compound; system; theory; remark; leaving-group distance d(Al–N_lg) at the attacked Al [Å]; distance between the attacked Al and the N of the molecule [Å]; distance d(N–H) between the molecule's N and the H being transferred [Å]; internuclear distance r from the migrating H to the leaving-group N [Å]
amorphous AlN network; reaction Al-N + NH3 → Al-NH2 + H-N of one molecule with one Al-N bond, at one 2.06 Å bond picked as typical, with the attacked Al bonded to 4 N, and the leaving N to 5 Al at angles of 90°, 96°, 110° and 154° to the bond, in the product; r2SCAN+rVV10; "a learned potential made the glass; other bonds change too; the molecule falls apart with no barrier"; 3.09; 1.94; 1.96; 1.02